Calculated properties

InSb2Se3 (space group P-3m1), As substituting for Sb (3-fold site), 1 in 12 by HSE06+D3(BJ) -> energy of substitution -0.08 eV
Mg2Zn3Te5(100) (space group I-4m2), 6.6 Å film by DFT-HSE06 -> E_vac − E_VBM 5.77 eV